Computed values

We ran r2SCAN+rVV10 on SiMgOxNy glass (Si:Mg = 80:20, O:N = 84:16) (remark: a learned potential made the glass) and found that its high-frequency dielectric constant is 2.58 and its static dielectric constant ε0 is 5.62.
When HfYOxNy glass (Hf:Y = 67:33, O:N = 72:28) is calculated with r2SCAN+rVV10 (remark: a learned potential made the glass), the high-frequency dielectric constant is 5.04 and the static dielectric constant ε0 is 22.4.